Calculations on Al-site C at the (111) ISF in AlP (F-43m, cubic) (charge state +1) with HSE06 on r2SCAN geometries (VASP) (remark: not checked against measurements; uncertain by about 0.005 eV from the potential step across the fault) yield a dopant segregation energy at the site closest to the fault plane, taken from the side of the polar fault with the lower dopant energy, negative values meaning segregation is favored of 0.041 eV and a dopant segregation energy at the most favorable site near the fault, taken from the side of the polar fault with the lower dopant energy, negative values meaning segregation is favored of -0.025 eV.
Calculations on a Ga atom (bonded to 4 O; 3.44 Å from the defect) at interstitial H (charge +1; as a hydroxyl; nearest metals Zn at 2.3 Å, Ga at 2.4 Å, Zn at 2.8 Å, Zn at 2.9 Å and Zn at 3.1 Å) in amorphous InGaZnO4 of low density (5.53 g/cm³) with LAK on r2SCAN geometries (remark: such values missed their lab check; a learned potential made the glass) yield a ⁷¹Ga quadrupole coupling C_Q (eQV_zz/h) of 21.4 MHz.
Calculations on substitutional rhenium on the tungsten sublattice of a suspended 2H-WSe2 monolayer at 2% compressive biaxial strain with hybrid DFT (HSE06) (remark: such sites, shapes and spins missed their lab check) yield a total spin magnetization for charge state -1 of 0.0 Bohr magnetons, a d(Re–Se) to the nearest neighbour at q = -1 of 2.44 Å and a net Bader charge of Re in the -1 charge state of 0.61 e.
Calculations on the reaction NH2* → NH* + H* on Si-terminated tetragonal MoSi2(112) precovered with 16.9 Si per nm² (1.24 nm² cell) with rev-vdW-DF2 (remark: this method missed its lab check on clean surfaces' barriers; the layer has a lower arrangement that the search missed; the surface itself rearranges; the layer rearranges into a lower form than its reference) yield a change in transition-state energy from the clean surface, with both energies relative to the gas of -0.50 eV.
Calculations on a C(As) center in CuAu-I ordered In0.5Ga0.5As (ordered alloy, ground-state structure in each charge state) with DFT (r2SCAN) (remark: not checked against measurements) yield a relaxation volume for q = -1, EF at the VBM of -29.6 Å³, a ΔV_rel (q = -1, EF = EC) of -45.0 Å³, a linear strain dependence of the formation energy under in-plane biaxial tension on (001), defect charge -1, Fermi level pinned at the valence band edge of 153 meV/%, a strain coefficient of the formation energy (tension positive) for uniaxial loading along [100] of the tetragonal cell with free lateral relaxation, most negative or least positive over orientations, charge -1, Fermi level at EV of 64 meV/% and a maximum strain derivative of the defect formation energy over orientations, uniaxial tension along [100] of the tetragonal cell, charge state -1, Fermi level at the VBM of 87 meV/%.
With r2SCAN+rVV10, we obtain for oxygen vacancy near the Al2O3/Si(001) interface (0.2 Å into the amorphous Al2O3 from interface 1, the upper (001) face of Si against Al2O3, total charge 0, reaction: among the atoms of the O vacancy + H2, a step that breaks Si-Si, Al-O, O-Al, O-Al and H-H and forms Si-H, Si-H, Si-H and Al-H) (remark: one path at one site in one model; a more direct path may be much lower; not checked against measurements) an energy at the top of the minimum-energy path relative to the unreacted neutral site and isolated H2 of 1.87 eV.
Calculations on the reaction Ga* + 3 F* + 2 Al(CH3)3(g) → Ga vacancy + GaF(CH3)2(g) + 2 AlF(CH3)2(g) at a top Ga atom (originally bonded to 5 F) on non-crystalline GaF3 (periodic surface cell, 1.39 nm² in area) with RPBE//r2SCAN+rVV10 (remark: r2SCAN+rVV10 missed its lab check on which materials etch; one site of one small amorphous model) yield an overall ΔE per removed atom of -0.92 eV.
Calculations on the aqueous cleavage of the Si-F bond of Si(SiH3)3-F (a cluster model of silicon after a halogen's etch) by HO2⁻ (keeping its O-O bond) (3 further explicit waters, etchant at 1 mol/L, associative path) with B3LYP-D4/C-PCM (remark: this method missed its lab check) yield a free energy rise between the two structures that determine the ωB97M-V barrier (25 °C) of 39.0 kJ mol⁻¹.